| Formula | Symmetry | Theory | Result |
|---|---|---|---|
| monoclinic C6H3F3 | C2/c | r²SCAN+rVV10 | enthalpy of formation -0.50 eV atom⁻¹ |
| triclinic PdSBr2 | P-1 | r²SCAN+rVV10 | electron density-of-states effective mass 2.3 m0; electron effective density of states (Nc) at 300 K 9e+19 cm⁻³; energy separation to the next conduction band 0.02 eV; effective mass (holes) 1.5 m0; density-of-states mass md* for holes 3.5 m0; effective density of states for holes at T = 300 K 1.6e+20 cm⁻³ |
| SrMgCl4 | I41/a | r²SCAN+rVV10 | electric field gradient Vzz at Sr -0.59 ×10²¹ V/m²; Sr quadrupolar asymmetry parameter ηQ 0.00; unsigned quadrupole coupling constant (QCC) of Sr 4.33 MHz; highest pure quadrupole resonance frequency of strontium 0.722 MHz; electric field gradient Vzz at Mg 0.87 ×10²¹ V/m²; Mg quadrupolar asymmetry parameter ηQ 0.00 |
| monoclinic La2Sc3In4 | P21/c | DFT-r2SCAN | La 5d electron count per atom (filled states) 2.1; lanthanum 5d band centre (filled states only, Fermi level at zero) -1.48 eV; La 4f electron count per atom (filled states) 0.1; lanthanum 4f band centre (filled states only, Fermi level at zero) -0.84 eV; Sc 3d electron count per atom (filled states) 1.6; scandium 3d band centre (filled states only, Fermi level at zero) -1.05 eV |